Simulation summary

| compound | case | method | remark | initial-state Sr 3d core-level binding energy shift relative to the pristine crystal, averaged over 4 atoms at 3.4 Å from the defect center (lower value of 2 inequivalent site types at that distance) [eV] | Sr 3d BE(defective) − BE(pristine), initial state only, 4-atom mean for the higher-valued of 2 kinds of site at 3.4 Å from the defect centre [eV] | initial-state ΔBE(Ti 2p) vs. defect-free crystal (single atom at r = 3.9 Å from defect center) [eV] | Ti 2p ΔBE (initial state, defective minus perfect crystal, 2-atom average at 4.0 Å from the defect center) [eV] |
|---|---|---|---|---|---|---|---|
| tetragonal TiSrO₃ | Au at the Ti position, net charge -1 e | r2SCAN meta-GGA | such values missed their lab check, which had only other elements | -0.06 | 0.09 | 0.04 | -0.69 |